| Crystal | Space group | Theory | Remark | Result |
|---|---|---|---|---|
| orthorhombic PdCu3Ag5 | Imm2 | EAM (force field) | - | Hill-averaged shear modulus G_H 36.81 GPa; Hill-averaged Young's modulus 100.2 GPa; frequency of the highest optical mode at Γ in the computed cell 185.4 1/cm; alloy formation enthalpy from the I4/mmm parent compounds PdCu8 and PdAg8 38.40 meV atom⁻¹; Poisson's ratio (Voigt–Reuss–Hill average) 0.361; v_L (polycrystal) 4.097 km/s |
| trigonal KIrS2 | P-3m1 | PET-MAD-S 1.6 (machine-learned potential) | - | Hill-averaged shear modulus G_H 34.45 GPa; Hill-averaged Young's modulus 88.58 GPa; elastic constant C11 135.1 GPa; elastic constant C12 48.29 GPa; elastic constant C13 39.94 GPa; elastic constant C33 101.0 GPa |
| BaMg3Ga2 | C2/m | MACE-MPA-0 (machine-learned potential) | - | Hill-averaged shear modulus G_H 17.80 GPa; Hill-averaged Young's modulus 45.34 GPa; Poisson's ratio (Voigt–Reuss–Hill average) 0.274; v_L (polycrystal) 3.923 km/s; S-wave velocity of the polycrystalline material 2.189 km/s; θ_D from elastic constants 244.8 K |
| monoclinic Ba5Sb2O2 | C2/m | MACE-MPA-0 (machine-learned potential) | - | Hill-averaged shear modulus G_H 14.23 GPa; Hill-averaged Young's modulus 36.37 GPa; frequency of the highest optical mode at Γ in the computed cell 295.8 1/cm; Poisson's ratio (Voigt–Reuss–Hill average) 0.277; v_L (polycrystal) 3.018 km/s; S-wave velocity of the polycrystalline material 1.675 km/s |
| monoclinic CoCu2Al | C2/m | PET-OMat-S (machine-learned potential) | - | Hill-averaged shear modulus G_H 52.12 GPa; Hill-averaged Young's modulus 139.9 GPa; Poisson's ratio (Voigt–Reuss–Hill average) 0.343; v_L (polycrystal) 5.426 km/s; S-wave velocity of the polycrystalline material 2.655 km/s; θ_D from elastic constants 388.3 K |
| cubic CsRbCdNiF6 | F-43m | HSE06 hybrid DFT | not the ground state | Hill-averaged shear modulus G_H 32.70 GPa; Hill-averaged Young's modulus 84.53 GPa; largest local spin magnetic moment μ_spin 1.808 μ_B; alloy formation enthalpy from the Fm-3m parent compounds Rb2CdNiF6 and Cs2CdNiF6 2.542 meV atom⁻¹; Poisson's ratio (Voigt–Reuss–Hill average) 0.292; v_L (polycrystal) 4.613 km/s |
| orthorhombic InGa5P6 | Pmm2 | PET-MAD-S 1.6 (machine-learned potential) | - | Hill-averaged shear modulus G_H 45.88 GPa; Hill-averaged Young's modulus 114.5 GPa; Poisson's ratio (Voigt–Reuss–Hill average) 0.248; estimated Vickers hardness (empirical correlation) 6.928 GPa |
| monoclinic ordered Si2Se0.75S0.25 | Cm | BEEF-vdW | - | Hill-averaged shear modulus G_H 18.61 GPa; Hill-averaged Young's modulus 45.26 GPa; frequency of the highest optical mode at Γ in the computed cell 524.2 1/cm; alloy formation enthalpy from the Cmcm parent compounds Si2Se and Si2S -0.137 meV atom⁻¹; Poisson's ratio (Voigt–Reuss–Hill average) 0.216 |
| monoclinic V2CdBr6 | C2/m | SevenNet-l3i5+D3(BJ) (machine-learned potential) | not the ground state | Hill-averaged shear modulus G_H 10.53 GPa; Hill-averaged Young's modulus 26.99 GPa; Poisson's ratio (Voigt–Reuss–Hill average) 0.282 |
| tetragonal Ta2Pt | I4/mcm | PET-OMat-S (machine-learned potential) | - | Hill-averaged shear modulus G_H 96.01 GPa; Hill-averaged Young's modulus 252.7 GPa; elastic constant C11 355.2 GPa; elastic constant C12 199.0 GPa; elastic constant C13 110.8 GPa; elastic constant C33 510.5 GPa |
| orthorhombic Ba2SnBi2 | Cmc2_1 | PET-MAD-S 1.6 (machine-learned potential) | - | Hill-averaged shear modulus G_H 13.55 GPa; Hill-averaged Young's modulus 34.59 GPa; Poisson's ratio (Voigt–Reuss–Hill average) 0.276; v_L (polycrystal) 2.572 km/s; S-wave velocity of the polycrystalline material 1.430 km/s; θ_D from elastic constants 137.9 K |
| monoclinic Mg2Pd5Ag3Au2 | Cm | EAM (force field) | - | Hill-averaged shear modulus G_H 29.19 GPa; Hill-averaged Young's modulus 80.96 GPa; frequency of the highest optical mode at Γ in the computed cell 319.8 1/cm; alloy formation enthalpy from the C2/m parent compounds Mg2Pd5Au5 and Mg2Pd5Ag5 14.10 meV atom⁻¹; Poisson's ratio (Voigt–Reuss–Hill average) 0.387; v_L (polycrystal) 3.815 km/s |
| VCr3 | Cmcm | PET-OMat-S (machine-learned potential) | - | Hill-averaged shear modulus G_H 86.74 GPa; Hill-averaged Young's modulus 229.9 GPa; Poisson's ratio (Voigt–Reuss–Hill average) 0.325; v_L (polycrystal) 6.814 km/s; S-wave velocity of the polycrystalline material 3.469 km/s; θ_D from elastic constants 506.7 K |
| La4BBrCl4 | C2/m | PET-MAD-S 1.6 (machine-learned potential) | - | Hill-averaged shear modulus G_H 12.55 GPa; Hill-averaged Young's modulus 31.90 GPa; Poisson's ratio (Voigt–Reuss–Hill average) 0.271; v_L (polycrystal) 3.072 km/s; S-wave velocity of the polycrystalline material 1.721 km/s; θ_D from elastic constants 181.8 K |
| tetragonal Si5C3 | I-42m | PET-OMAD-S+D3(BJ) (machine-learned potential) | - | Hill-averaged shear modulus G_H 120.9 GPa; Hill-averaged Young's modulus 293.4 GPa; elastic constant C11 286.1 GPa; elastic constant C12 107.5 GPa; elastic constant C13 116.6 GPa; elastic constant C33 283.7 GPa |
| monoclinic Ca3Y3P3Te2S | Cm | MACE-MPA-0 (machine-learned potential) | - | Hill-averaged shear modulus G_H 38.20 GPa; Hill-averaged Young's modulus 92.86 GPa; frequency of the highest optical mode at Γ in the computed cell 255.2 1/cm; alloy formation enthalpy from the R3m parent compounds CaYPTe and CaYPS 22.62 meV atom⁻¹; Poisson's ratio (Voigt–Reuss–Hill average) 0.215; v_L (polycrystal) 5.086 km/s |
| hexagonal NbCu2 | P6/mmm | PET-MAD-S 1.6 (machine-learned potential) | - | Hill-averaged shear modulus G_H 62.78 GPa; Hill-averaged Young's modulus 165.0 GPa; elastic constant C11 264.9 GPa; elastic constant C12 101.9 GPa; elastic constant C13 86.49 GPa; elastic constant C33 255.2 GPa |
| orthorhombic Ir6CoGa5 | Immm | MACE-MPA-0 (machine-learned potential) | - | Hill-averaged shear modulus G_H 51.69 GPa; Hill-averaged Young's modulus 144.8 GPa; Poisson's ratio (Voigt–Reuss–Hill average) 0.401; v_L (polycrystal) 4.491 km/s; S-wave velocity of the polycrystalline material 1.828 km/s; θ_D from elastic constants 255.8 K |
| monoclinic CaAgO2 | C2/m | DFT (PBEsol) | - | Hill-averaged shear modulus G_H 46.11 GPa; Hill-averaged Young's modulus 120.6 GPa; frequency of the highest optical mode at Γ in the computed cell 476.6 1/cm; Poisson's ratio (Voigt–Reuss–Hill average) 0.308; v_L (polycrystal) 5.411 km/s; S-wave velocity of the polycrystalline material 2.850 km/s |
| cubic ZrPtPdIn | F-43m | PET-OMAD-S (machine-learned potential) | - | Hill-averaged shear modulus G_H 32.48 GPa; Hill-averaged Young's modulus 91.15 GPa; elastic constant C11 170.7 GPa; elastic constant C12 149.7 GPa; elastic constant C44 65.97 GPa; Poisson's ratio (Voigt–Reuss–Hill average) 0.403 |
| monoclinic KC2N2I | C2/m | r2SCAN meta-GGA | - | Hill-averaged shear modulus G_H 4.68 GPa; Hill-averaged Young's modulus 12.54 GPa; Poisson's ratio (Voigt–Reuss–Hill average) 0.340; v_L (polycrystal) 2.825 km/s; S-wave velocity of the polycrystalline material 1.392 km/s; θ_D from elastic constants 159.2 K |
| orthorhombic Al5Sb3Se3 | Pmm2 | PET-OMAD-S+D3(BJ) (machine-learned potential) | - | Hill-averaged shear modulus G_H 19.03 GPa; Hill-averaged Young's modulus 48.68 GPa; Poisson's ratio (Voigt–Reuss–Hill average) 0.279 |
| V8Au2AlSiB4 | Imm2 | MACE-MPA-0 (machine-learned potential) | - | Hill-averaged shear modulus G_H 49.66 GPa; Hill-averaged Young's modulus 131.7 GPa; frequency of the highest optical mode at Γ in the computed cell 452.5 1/cm; alloy formation enthalpy from the P-6m2 parent compounds V4AuAlB2 and V4AuSiB2 0.120 meV atom⁻¹; Poisson's ratio (Voigt–Reuss–Hill average) 0.326; v_L (polycrystal) 5.115 km/s |
| LaHfNbN3 | P21/m | SevenNet-l3i5 (machine-learned potential) | - | Hill-averaged shear modulus G_H 84.60 GPa; Hill-averaged Young's modulus 221.8 GPa; Poisson's ratio (Voigt–Reuss–Hill average) 0.311; v_L (polycrystal) 5.761 km/s; S-wave velocity of the polycrystalline material 3.019 km/s; θ_D from elastic constants 422.4 K |